Task: estimate the DFT (r2SCAN) result for Ag7Ga3 (space group C2/m).
Answer: resistivity times mean free path along worst axis 13.4 ×10⁻¹⁶ Ω m²

Task: estimate the DFT (r2SCAN) result for Ca2LaRhO6 (space group P2_1/c).
Answer: volume 13.6 Å³/atom